First-principles data

ZrTi2Se6 in C2/m, 2D sheet, 2-layer-thick film by HSE06+D3(BJ) (remark: doubtful) -> calculated minimum direct energy gap 0.516 eV
ordered GeS0.4Se0.2Te0.4(010) surface in Cm, thickness t = 4.0 Å by HISS -> calculated minimum direct energy gap 1.767 eV
Cs2Ge3Te5(010) surface in C2/m, thickness t = 4.3 Å by hybrid DFT (HSE06) -> calculated minimum direct energy gap 1.104 eV
SiAsS in P-1, 2D sheet, 4-layer-thick film by DFT (LDA) (remark: doubtful: the cell may not be fully relaxed) -> calculated minimum direct energy gap 1.774 eV